DFT results

## CsAgSe (#63)
DFT (PBEsol) results
remark: doubtful
orientationally averaged effective hole mass (harmonic average): 0.469 m0

## Ga3Al3P4Sb2 (P3m1)
r2SCAN+rVV10 results
remark: doubtful: the gap is so narrow that the bands may be inverted
orientationally averaged effective hole mass (harmonic average): 0.236 m0

## Tl₂Cu₂ZrSe₄ (#12)
r2SCAN meta-GGA results
remark: doubtful: the gap is so narrow that the bands may be inverted
orientationally averaged effective hole mass (harmonic average): 0.630 m0

## Cd₅Be₃S₇Te (#8), -3% uniaxial strain along [010]
r2SCAN meta-GGA results
orientationally averaged effective hole mass (harmonic average): 0.555 m0
elastic strain energy: 4.618 meV/atom
uniaxial normal stress (compression negative): -2.186 GPa

## Ga2SeS (Cm)
rev-vdW-DF2 results
orientationally averaged effective hole mass (harmonic average): 0.337 m0
Voigt–Reuss–Hill shear modulus: 17.02 GPa
Young's modulus (Voigt–Reuss–Hill average): 41.75 GPa
Poisson's ratio ν_H in the Hill approximation: 0.227
longitudinal wave velocity of the polycrystalline aggregate: 3.275 km s⁻¹

## Cs4K2SbP (P-6m2), -1% uniaxial strain along [0001]
HSE06 hybrid DFT results
remark: doubtful
orientationally averaged effective hole mass (harmonic average): 1.350 m0

## YBrClI (#2), -0.5% uniaxial strain along [010]
HSE06+D3(BJ) results
remark: doubtful
orientationally averaged effective hole mass (harmonic average): 0.749 m0

## C₁₈H₄Cl₄As₄S₄ (#2), +3% uniaxial strain along [001]
HSE06+D3(BJ) results
remark: doubtful
orientationally averaged effective hole mass (harmonic average): 2.334 m0

## RuN3O3Br (P63mc), on the lattice of FeN3O3Br
DFT (PBEsol) results
remark: doubtful
orientationally averaged effective hole mass (harmonic average): 2.421 m0

## C₆H₄BBrO₂ (#15), -0.75% biaxial strain in the (001) plane
HSE06+D3 results
remark: doubtful
orientationally averaged effective hole mass (harmonic average): 2.869 m0

## ZrTiNi₂Si₂ (#115), on the lattice of ZrTiPt2Si2
vdW-DF-cx results
orientationally averaged effective hole mass (harmonic average): 0.843 m0

## Al₂SeSCl₂ (#6), +1.2% uniaxial strain along [010]
r2SCAN+D3(BJ) results
orientationally averaged effective hole mass (harmonic average): 1.488 m0
median energy of optical excitations: 8.075 eV
elastic strain energy: 0.782 meV/atom
uniaxial normal stress (compression negative): 0.919 GPa

## C₅H₄N₂O₃Se₂ (#2), on the lattice of C5H4N2O3S2
r2SCAN+D3(BJ) results
orientationally averaged effective hole mass (harmonic average): 2.034 m0

## Sc₂Ga₄AlInO₁₂ (#5), +1% uniaxial strain along [100]
GLLB-SC results
remark: doubtful: the differences between the cells may be largely numerical noise or rounding
orientationally averaged effective hole mass (harmonic average): 2.638 m0

## cubic gallium nitride, -0.8% uniaxial strain along [110]
DFT-LDA results
orientationally averaged effective hole mass (harmonic average): 0.393 m0
elastic strain energy: 0.733 meV/atom
uniaxial normal stress (compression negative): -2.294 GPa
observed: unstrained GaN (zincblende, wurtzite): hole mass 0.6 m_e (300 K)

## BaGe₇P₁₀ (#1)
DFT (PBEsol) results
orientationally averaged effective hole mass (harmonic average): 0.540 m0